Computed values

| crystal | space group | functional | result |
|---|---|---|---|
| Ruddlesden–Popper Ti3Gd2Na2O10 | - | r2SCAN | electron density of states mass 1.3 m_e; effective density of conduction states at 300 K 3.6e+19 per cm³; distance to the next conduction band of its spin 0.06 eV; hole mass 2.7 m_e; hole density of states mass 5.3 m_e; effective density of valence states at 300 K 3e+20 per cm³ |
| Ca3Mg5Si8O24 | P1 | r2SCAN | electron density of states mass 0.49 m_e; effective density of conduction states at 300 K 8.5e+18 per cm³; distance to the next conduction band 1.05 eV; hole mass 9.3 m_e; hole density of states mass 8.1 m_e; effective density of valence states at 300 K 5.8e+20 per cm³ |
| Zr6Sb2P | P-62m, hexagonal | r2SCAN | interband ε2 (0.5 eV) 36; interband ε2 (0.75 eV) 36; interband ε2 (1 eV) 32; interband ε2 (1.25 eV) 35; interband ε2 (1.5 eV) 36; interband ε2 (2 eV) 25 |
| PuFe2Cl8 | C2/m, monoclinic | r2SCAN+U+rVV10 | field gradient Vzz (Fe) 10.7 ×10²¹ V/m²; field gradient's asymmetry (Fe) 0.49 |
| Pt7Ru | Fm-3m, cubic | r2SCAN | interband ε2 (3 eV) 11; interband ε2 (5 eV) 4.6 |
| Sn3AgCa | Cmmm, orthorhombic | r2SCAN | permittivity at 633 nm (ε1) -6.1; permittivity at 633 nm (ε2) 20 |
| Sn2Ni9Ge | P4/mmm, tetragonal | r2SCAN | resistivity times mean free path along worst axis 40.9 ×10⁻¹⁶ Ω m²; spin polarisation of current 14 % |
| Sn2SeCl2 | R-3m | r2SCAN+rVV10 shifted to the HSE06 gap | calculated onset above band gap 0.49 eV; onset of direct absorption at 10 per μm 2.61 eV; direct absorption at 589 nm 1.3 per μm; efficiency of an ideal solar cell 0.5 μm thick by direct absorption 20.9 % |
| RuU3Cs2O12 | R-3m, rhombohedral | r2SCAN | electron mass (in the ab plane) 6.1 m_e; electron mass (along c) 1.8 m_e |
| Ag2RhLa6C | P21/c, monoclinic | r2SCAN | resistivity times mean free path along worst axis 36.0 ×10⁻¹⁶ Ω m² |
| VNa3OS3 | Cmc21, orthorhombic | r2SCAN | field gradient Vzz (V) 1.72 ×10²¹ V/m²; field gradient's asymmetry (V) 0.60; quadrupole coupling size (V) 2.16 MHz; highest NQR line (V) 0.446 MHz; field gradient Vzz (O) -0.45 ×10²¹ V/m²; field gradient's asymmetry (O) 0.66 |
| Rb7O2BrCl2 | Imm2, orthorhombic | r2SCAN+rVV10 | volume 34 Å³ per atom |
| C8H14CuN4O8 | P21/c | r2SCAN+rVV10 | site moments (Cu) 0.70 μB |
| ScCuCaTe3 | P21/m, monoclinic | r2SCAN+rVV10 | field gradient Vzz (Ca) -1.27 ×10²¹ V/m²; field gradient's asymmetry (Ca) 0.72; quadrupole coupling size (Ca) 1.25 MHz; highest NQR line (Ca) 0.253 MHz; field gradient Vzz (Cu) -0.45 ×10²¹ V/m²; field gradient's asymmetry (Cu) 0.50 |
| MnSn2(BO3)2 | C2/m | r2SCAN+U+rVV10 | electron mass within layers 0.38 m_e; electron density of states mass 0.57 m_e; effective density of conduction states at 300 K 1.1e+19 per cm³; distance to the next conduction band of its spin 1.50 eV; hole mass 4.2 m_e; hole mass within layers 3.2 m_e |
| Sr2MgPt4Sn3 | P-4m2 | r2SCAN | absorption of a small sphere in water (400 to 700 nm) 28 μm²/μm³; absorption of a small sphere in water (700 to 1350 nm) 6.5 μm²/μm³ |